compound & symmetry & theory & birefringence & optical refractive index \\
\hline
Ca$_{2}$HfO$_{4}$ & Pbam, no. 55 & r2SCAN, of the electrons alone, at long wavelengths & 0.081 & 1.934 \\